Simulation summary

yttrium aluminum garnet (Al5Y3O12), Ce at the Al position, lattice site of multiplicity 16 and Wyckoff letter a, bonded to 6 O, bond lengths averaging 1.92 Å by DD-RSH-CAM -> distance from the Ce atom to its nearest neighbour, O (charge +1) 2.17 Å, displacement of the Ce atom from the lattice site (charge +1) 0.00 Å, distance from the Ce atom to its nearest neighbour, O (charge 0) 2.27 Å, displacement of the Ce atom from the lattice site (charge 0) 0.00 Å, distance from the Ce atom to its nearest neighbour, O (charge -1) 2.27 Å, displacement of the Ce atom from the lattice site (charge -1) 0.08 Å
anatase (TiO2), Ce at the Ti position by HSE06 (remark: this charge state isn't settled) -> distance from the Ce atom to its nearest neighbour, O (charge +4) 2.08 Å, displacement of the Ce atom from the lattice site (charge +4) 0.15 Å